Computed values

With r2SCAN meta-GGA, we obtain for NaO2I (C2/c) an effective mass of electrons of 0.55 m₀.

Calculations on C30H18 (C2/c) (under 4 GPa pressure) with r²SCAN+D3(BJ) yield an effective mass of electrons of 0.83 m₀.

Calculations on Na2ScBiSe2S2 (P2/m) ((001) in-plane biaxial strain of +1.5%) with vdW-DF-cx (remark: doubtful) yield an effective mass of electrons of 0.80 m₀.

Calculations on theta-Al2O3 with HSE06 hybrid DFT (remark: doubtful: the differences between the cells may be largely numerical noise or rounding) yield an effective mass of electrons of 0.38 m₀.

With DFT (PBEsol), we obtain for ordered PbS0.2Te0.8 (R-3m) ((11-20) in-plane biaxial strain of +2.25%) an effective mass of electrons of 0.13 m₀.

With SOGGA, we obtain for ilmenite-type ZnSiO3 (R-3) (+2.4% uniaxial strain along [0001]) an effective mass of electrons of 0.33 m₀.

Calculations on CF4 (Cmc21) (under 1 GPa pressure) with PBEsol+D3 yield an effective mass of electrons of 1.73 m₀.

Calculations on VPO5 (P4/nmm) with r²SCAN+D3(BJ) yield an effective mass of electrons of 2.12 m₀.

With SOGGA, we obtain for Sr2HfPtO6 (C2/m) (at 5 GPa) (remark: doubtful) an effective mass of electrons of 0.48 m₀.

Calculations on MgAu2SiTe4 (I-42m) with r2SCAN meta-GGA (remark: doubtful: the gap is so narrow that the bands may be inverted) yield an effective mass of electrons of 0.04 m₀.

With MVS, we obtain for PF3 (P63) (under 3 GPa pressure) (remark: doubtful) an effective mass of electrons of 1.84 m₀.

With PBEsol+U, we obtain for MnGe3SSe3 (Cm) (remark: not the ground state; doubtful: the gap is so narrow that the bands may be inverted) an effective mass of electrons of 0.16 m₀.

Calculations on the silver gold bismuth oxide AgAu3Bi4O8 (R-3m) with TASK yield an effective mass of electrons of 0.47 m₀.

With r2SCAN meta-GGA, we obtain for KRbCd2Co2Cl12 (C2) (remark: doubtful) an effective mass of electrons of 6.63 m₀.

With MGGAC, we obtain for Rb2Cu2STe (Amm2) an effective mass of electrons of 0.41 m₀.

With r2SCAN meta-GGA, we obtain for elpasolite Cs2NaYbCl6 (+2.4% equibiaxial strain in (001), other strain components zero) an effective mass of electrons of 1.35 m₀.

Calculations on C34H16 (P21/c) ((001) in-plane biaxial strain of -1.5%) with SCAN+rVV10 yield an effective mass of electrons of 1.28 m₀.

With r2SCAN meta-GGA, we obtain for Sn5GeN8 (R-3m) an effective mass of electrons of 0.12 m₀.

With DFT (PBEsol), we obtain for HgBe4S3Se2 (Imm2) an effective mass of electrons of 0.33 m₀.

With r²SCAN+rVV10, we obtain for PbZnSSe (R3m) (under 1 GPa pressure) an effective mass of electrons of 0.63 m₀.

Calculations on CClSb (I4mm) with PBEsol+D3(BJ) yield an effective mass of electrons of 1.22 m₀.

With revTPSS, we obtain for Na2ZnSnSe4 (I-42m) (remark: doubtful) an effective mass of electrons of 0.42 m₀.

Calculations on the barium hafnium selenide Ba4Hf3Se10 (I4/mmm) with r2SCAN meta-GGA yield an effective mass of electrons of 0.24 m₀.

Calculations on the lithium lanthanum oxide LiLaO2 (R-3m) with HSE06 hybrid DFT yield an effective mass of electrons of 1.17 m₀.